Computed values

solid Zr(C5H5)2(CH6B)Cl (CH6B has SMILES [BH3-]C), molecular crystal, space group P21/c, 8 formula units per primitive cell | r2SCAN-D4//rev-vdW-DF2 (remark: the same calculation in rev-vdW-DF2 missed its lab check on differences between like compounds) | ΔE_sub (static, no vibrations) 101.7 kJ mol⁻¹ | estimated sublimation enthalpy ΔH_sub at 298 K (static ΔE_sub − 2RT) 96.8 kJ mol⁻¹ | D4 term of the sublimation energy excluding zero-point and thermal effects 54.9 kJ mol⁻¹
sublimation 1/2 Mn2(C7H12N3)2(C5H5)2(s) → MnC12H17N3(g) (C7H12N3 has SMILES C1CN=C2[N-]CCCN2C1), molecular crystal, space group P-1, 1 formula unit per primitive cell | PBE0-D4//rev-vdW-DF2 (remark: the same calculation in rev-vdW-DF2 missed its lab check on differences between like compounds; the crystal's bond lengths may be wrong, to judge by measurements) | ΔE_sub (static, no vibrations) 157.8 kJ mol⁻¹ | ΔH_sub(298 K) 152.3 kJ mol⁻¹
solid Mn(hfac)2(H2O)2, molecular crystal, space group C2/c, 2 formula units per primitive cell, an ordered model of a disordered crystal | rev-vdW-DF2 (remark: this method missed its lab check on differences between like compounds; this functional's sublimation energies depend on the pseudopotentials) | ΔE_sub (static, no vibrations) 173.0 kJ mol⁻¹ | estimated sublimation enthalpy ΔH_sub at 298 K (static ΔE_sub − 2RT) 168.1 kJ mol⁻¹ | energy cost of breaking up the lattice into free molecules without geometry relaxation 208.3 kJ mol⁻¹ | energy change on relaxing an isolated molecule from its crystal geometry -35.3 kJ mol⁻¹
sublimation 1/2 Hf2(C8H14NO2)2(OiPr)6(s) → HfC17H35NO5(g) (C8H14NO2 has SMILES COCCN=C(C)C=C(C)[O-]), molecular crystal, space group P-1, 1 formula unit per primitive cell, hypothetical packing copied from the Zr analogue | PBE0-D4//rev-vdW-DF2 (remark: the same calculation in rev-vdW-DF2 missed its lab check on differences between like compounds) | ΔE_sub (static, no vibrations) 148.3 kJ mol⁻¹ | ΔH_sub(298 K) 142.7 kJ mol⁻¹
solid C8H18S2Te (SMILES CC(C)(C)S[Te]SC(C)(C)C), molecular crystal, space group C2/c, 2 formula units per primitive cell | PBE0-D4//rev-vdW-DF2 (remark: the same calculation in rev-vdW-DF2 missed its lab check on differences between like compounds) | ΔE_sub (static, no vibrations) 95.7 kJ mol⁻¹ | ΔH_sub(298 K) 91.2 kJ mol⁻¹ | D4 term of the sublimation energy excluding zero-point and thermal effects 104.6 kJ mol⁻¹
solid Cr(C10H14O)(CO)3 (C10H14O has SMILES CCOCCc1ccccc1), molecular crystal, space group P21/c, 4 formula units per primitive cell | PBE0-D4//rev-vdW-DF2 (remark: the same calculation in rev-vdW-DF2 missed its lab check on differences between like compounds) | ΔE_sub (static, no vibrations) 114.2 kJ mol⁻¹ | ΔH_sub(298 K) 108.5 kJ mol⁻¹ | D4 term of the sublimation energy excluding zero-point and thermal effects 106.2 kJ mol⁻¹
solid Zr(C15H39N4Si3)(Me) (C15H39N4Si3 has SMILES C[Si](C)(C)[N-]CCN(CC[N-][Si](C)(C)C)CC[N-][Si](C)(C)C), molecular crystal, space group Pbca, 8 formula units per primitive cell | rev-vdW-DF2 (remark: this method missed its lab check on differences between like compounds; this functional's sublimation energies depend on the pseudopotentials) | ΔE_sub (static, no vibrations) 123.9 kJ mol⁻¹ | estimated sublimation enthalpy ΔH_sub at 298 K (static ΔE_sub − 2RT) 118.9 kJ mol⁻¹ | energy cost of breaking up the lattice into free molecules without geometry relaxation 132.6 kJ mol⁻¹ | energy change on relaxing an isolated molecule from its crystal geometry -8.7 kJ mol⁻¹
solid Os3(CO)9Se2, molecular crystal, space group P-1, 2 formula units per primitive cell | r2SCAN+rVV10//rev-vdW-DF2 (remark: the same calculation in rev-vdW-DF2 missed its lab check on differences between like compounds) | ΔE_sub (static, no vibrations) 134.5 kJ mol⁻¹ | ΔH_sub(298 K) 130.1 kJ mol⁻¹
solid Cr(tmeda)(BH4)2, molecular crystal, space group C2/c, 2 formula units per primitive cell | r2SCAN+rVV10//rev-vdW-DF2 (remark: the same calculation in rev-vdW-DF2 missed its lab check on differences between like compounds) | ΔE_sub (static, no vibrations) 159.8 kJ mol⁻¹ | ΔH_sub(298 K) 153.2 kJ mol⁻¹
sublimation Ti2(iPr-amd)2Cl6(s) → Ti2(iPr-amd)2Cl6(g), molecular crystal, space group P21/c, 2 formula units per primitive cell | r2SCAN+rVV10//rev-vdW-DF2 (remark: the same calculation in rev-vdW-DF2 missed its lab check on differences between like compounds) | ΔE_sub (static, no vibrations) 191.8 kJ mol⁻¹ | ΔH_sub(298 K) 188.8 kJ mol⁻¹